First-principles data

According to r2SCAN+rVV10, the reaction O-GaEt2* + H2O2 → O-GaEt(OOH)* + C2H6 (co-reactant's ligand exchange; following O-H* + GaEt3 → O-GaEt2* + C2H6; the grafted Ga is bonded to one O and one OH of the surface) on α-cristobalite SiO2(101) at a hydroxyl coverage of 4.9 nm⁻² (one OH per silanol Si) (1.63 nm² cell) has a zero-point correction to the activation barrier (from the adsorbed state) of -0.15 eV, a zero-point correction to the transition-state energy (relative to the separated reactants) of -0.10 eV and a zero-point correction to the reaction energy (from the separated reactants to the separated products) of 0.02 eV.